DFT-PBEsol predicts that tetragonal BeCN₂ (space group I-4m2) (+2% uniaxial strain along [001], other dimensions held) (remark: without LO-TO splitting) has a maximum zone-center phonon frequency (no LO-TO splitting) of 2122 cm-1.
PET-OMat-S (machine-learned potential) predicts that tetragonal W-Mo-Ni compound W₂MoNi (space group P4/mmm) (remark: without LO-TO splitting) has a maximum zone-center phonon frequency (no LO-TO splitting) of 243 cm-1.
DFT (LDA) gives orthorhombic GeC (space group Imm2) (remark: without LO-TO splitting) a maximum zone-center phonon frequency (no LO-TO splitting) of 983 cm-1.
PET-OMat-S (machine-learned potential) gives orthorhombic In₃GaNAs₃ (space group Amm2) (remark: without LO-TO splitting) a maximum zone-center phonon frequency (no LO-TO splitting) of 417 cm-1.
DFT-PBEsol predicts that B2 IrAl (+1.5% biaxial strain in the (110) plane) (remark: without LO-TO splitting) has a maximum zone-center phonon frequency (no LO-TO splitting) of 300 cm-1.
DFT-PBEsol predicts that monoclinic strontium tin oxide Sr₂SnO₄ (space group P2₁/m) (at 4 GPa) (remark: without LO-TO splitting) has a maximum zone-center phonon frequency (no LO-TO splitting) of 714 cm-1.
DFT-PBEsol gives trigonal ordered Mg₀.₁₂₅Cd₀.₈₇₅S (space group P3m1) (remark: without LO-TO splitting) a maximum zone-center phonon frequency (no LO-TO splitting) of 332 cm-1.
SevenNet-0 (machine-learned potential) predicts that Sc2ZnTiO6 (space group R-3) (remark: without LO-TO splitting) has a maximum zone-center phonon frequency (no LO-TO splitting) of 678 cm-1.